Task: estimate the TASK result for nitrogen vacancy near the Si4O5N2/Si(001) interface (0.6 Å into the Si from interface 1, at a site bonded to 3 Si) (remark: one site in one model; the carrier is trapped on other atoms nearby; the same calculation in HSE06 missed its lab check).
Answer: energy of the 0/-1 charge transition level above the valence-band maximum of silicon 0.20 eV

Q: What does HSE06 give for interstitial H near the Si(001)/Si3N4 interface (depth 1.0 Å in Si (interface 1), bonded to 1 N in charge state +1 and to 1 Si in charge state -1) (remark: one site in one model; one charge is only metastable; this method missed its lab check)?
A: The energy of the +1/0 charge transition level above the valence-band maximum of silicon is 1.17 eV, the distance of the (+1/0) trap level below EC of Si is -0.04 eV, the (+1/0) charge transition level above the VBM of amorphous Si3N4 is 2.68 eV and the Ec − E(+1/0), amorphous Si3N4 is 1.76 eV.